First-principles data

Within PBE, HfSiC2 in P3m1 (-1.5% biaxial strain in the (11-20) plane, other dimensions held) (remark: without LO-TO splitting) is found to have a highest Γ-point phonon frequency of 871 cm⁻¹.